compound & symmetry & system & functional & remark & lowest resonance frequency of phonon scattering from scattering phase shifts, sharp and broad resonances alike [THz] \\
\hline
wurtzite InN & P63mc & vacancy on In's site, charge -3 & r²SCAN + T-matrix & not checked against measurements; the defect's scattering is probably a little low; a charged defect's resonance can depend on the cell's size; a lower structure may have been missed; this charge state may not be the stable one & 2.4 \\
4H-SiC & P6$_{3}$mc & La-for-C substitution (La$_{\mathrm{C}}$), 4H polytype, hexagonal C site, charge state -1, La relaxed off-center & HSE06 (partly with r²SCAN force constants) + T-matrix & not checked against measurements; the defect's scattering is probably a little low; a charged defect's resonance can depend on the cell's size; from a small supercell, whose images affect the defect strongly & 3.4 \\
zinc-blende GaAs & F$\bar{4}$3m & Ta-for-Ga substitution (Ta$_{\mathrm{Ga}}$), q = +1, 1 unpaired spin & r²SCAN + T-matrix & not checked against measurements; the defect's scattering is probably a little low; a charged defect's resonance can depend on the cell's size; leaves out scattering by the defect's spin or reorientation; the force constants are rough; sensitive to a small gap between the defect's levels & 1.8 \\
beta-Si$_{3}$N$_{4}$ & - & Zn at an interstitial site (Zn$_{\mathrm{i}}$), charge-neutral & PBEsol (partly with r²SCAN force constants) + T-matrix & not checked against measurements; this method makes the pure crystal's conductivity far too high; rough, as an atom is too loosely held to be harmonic & 0.89 \\
wurtzite ZnO & P63mc & Er on Zn's site, charge +1 & r²SCAN + T-matrix & not checked against measurements; the defect's scattering is probably a little low; a charged defect's resonance can depend on the cell's size & 1.3 \\
hexagonal GaN & - & Pt-for-Ga substitution (Pt$_{\mathrm{Ga}}$), charge state -1, 2 unpaired electrons & PBEsol (partly with r²SCAN force constants) + T-matrix & not checked against measurements; the defect's scattering is probably a little low; a charged defect's resonance can depend on the cell's size; leaves out scattering by the defect's spin or reorientation & 1.3 \\
cubic diamond (C) & - & Ni at an interstitial site (Ni$_{\mathrm{i}}$), charge-neutral & PBEsol (partly with r²SCAN force constants) + T-matrix & not checked against measurements; from a small supercell, whose images affect the defect strongly & 3.7 \\
α-Ga2O3 & R-3c & interstitial Al, charge +3 & HSE06 (partly with r²SCAN force constants) + T-matrix & not checked against measurements; the defect's scattering is probably a little low; a charged defect's resonance can depend on the cell's size & 3.1 \\